According to r2SCAN on r2SCAN+rVV10 geometries, a Si atom (bonded to N and 3 C) of intact adsorbed trimethyl(pyrrolidino)silane on Ru(0001) (clean surface) (adsorption density 0.99 nm⁻²) (remark: the hole is probably overscreened in this small cell) has a Bader charge of Si (with the core hole, counting its charge) of 2.07 e and an adsorbate's gain of Bader electrons with the core hole (which overstates the charge transfer) of 0.45.
At the DFT (r2SCAN) level, O on N's site next to a vacancy of N in Si2N2O in Cmc21 (charge 0, atom: Si with 1 O at 1.66 Å, 1 N at 1.80 Å and 2 Si at 2.30 to 2.47 Å, 1.1 Å from the defect) (remark: the vacancy's electrons may be shared out unevenly) shows a Bader charge of Si (ground state) of 1.89 e and a change in the Bader charge of Si (from the perfect crystal) of -1.24 e.
At the DFT (r2SCAN) level, C on O's site next to S on O's site in alpha-quartz SiO2 in P3221 (charge 0, atom: Si with 3 O at 1.60 to 1.62 Å and 1 S at 2.23 Å, 2.2 Å from the defect) shows a Bader charge of Si (ground state) of 3.06 e and a change in the Bader charge of Si (from the perfect crystal) of -0.17 e.
According to r2SCAN on r2SCAN+rVV10 geometries, a surface Si atom (bonded to 3 Co and 3 Si, and to O of the adsorbate; 0.1 Å below the adsorbate-free surface's top heavy atom) beside reacted EtCOOH (split into C3H5O (on Co and Si) and OH (on Si)) on (111)-oriented CoSi2 with a bare surface ending in the atomic planes Si, Co, Si (adsorption density 0.91 nm⁻²) (remark: other products may be lower) has a Bader charge of Si (ground state) of 1.13 e and a Bader charge of Si (with the core hole, counting its charge) of 0.28 e.